Mg2CoSn (space group P63/mmc, hexagonal), Sb(Sn), 1 in 8 / MACE-MPA-0 (machine-learned potential) / ΔE_sub: -0.21 eV
Fe3Pt4Ni (space group Pmma), Mn substituting for Fe (site 2 of 3), 1 in 12 / r2SCAN+rVV10 (remark: doubtful: it includes the strain energy of another functional's geometry) / ΔE_sub: -0.54 eV
ordered Hf0.6Ti0.4C (space group C2/m, monoclinic), Nb(Ti), 1 in 6 / DFT-r2SCAN / ΔE_sub: 0.13 eV
Ca2AlGeP (space group P-1, triclinic), Si(Al), 1 in 6 / DFT-PBEsol / ΔE_sub: 0.65 eV
Y8BTe4S3 (space group R-3m, rhombohedral), Se(S), 1 in 6 / PET-MAD-S 1.6 (machine-learned potential) / ΔE_sub: 0.54 eV
ordered Cd0.5Zn0.5Te (space group P3m1, trigonal), vanadium replacing zinc, 1 in 9 / DFT-HSE06 (remark: doubtful: it includes the strain energy of another functional's geometry) / ΔE_sub: 0.28 eV
K2Pb2O3 (space group I213), Cl substituting for O, 1 in 12 / DFT-r2SCAN / ΔE_sub: 1.27 eV
Ti5Ge3 (space group P63/mcm, hexagonal), Na(Ti) (8-fold site), 1 in 20 / DFT-r2SCAN / ΔE_sub: 2.84 eV
RuO3 (space group P6322, hexagonal), P(O), 1 in 18 / r2SCAN+rVV10 (remark: doubtful: it includes the strain energy of another functional's geometry) / ΔE_sub: -2.78 eV
VSn4S3Se7 (space group P3m1, trigonal), In(Sn) (site 2 of 4), 1 in 12 / rVV10 / ΔE_sub: 0.29 eV
MoZn6 (space group Fm-3m, cubic), Cu(Zn), 1 in 24 / vdW-DF3-opt1 (remark: doubtful: it includes the strain energy of another functional's geometry) / ΔE_sub: 0.87 eV
Ni2AuSn4 (space group R-3m, rhombohedral), Pd(Au), 1 in 4 / DFT-HSE06 / ΔE_sub: -0.94 eV
NaBa3Ru2O9 (space group P-3m1, trigonal), Sr(Ba) (site 1 of 2), 1 in 6 / r2SCAN+SOC (remark: doubtful: it includes the strain energy of another functional's geometry) / ΔE_sub: 0.15 eV
Al2B4N5As (space group R3, rhombohedral), Cd(Al) (site 2 of 2), 1 in 8 / optPBE-vdW (remark: doubtful: it includes the strain energy of another functional's geometry) / ΔE_sub: 5.72 eV
Nb2WTiSi4 (space group Pmm2, orthorhombic), Ta(W), 1 in 4 / DFT-HSE06 (remark: doubtful: the cell isn't fully relaxed) / ΔE_sub: -0.74 eV
TaMo3 (space group P-1), W substituting for Mo (site 3 of 4), 1 in 24 / r2SCAN+SOC (remark: doubtful: it includes the strain energy of another functional's geometry) / ΔE_sub: 0.13 eV